AlH(CH3) adsorbed on the Al-terminated RuAl(100) surface precovered with 14.9 Al atoms/nm², periodic surface cell of 1.07 square nanometres / rev-vdW-DF2 (remark: the layer is metastable) / ΔΦ_ads: -0.20 eV / highest-frequency harmonic mode of the adsorbate: 3017 cm^-1